Computed values

| compound | space group | functional | mean distance from Pb to its nearest neighbour [Å] |
|---|---|---|---|
| ordered PbS0.5Te0.5 | No. 6 | DFT (PBE) | 2.826 |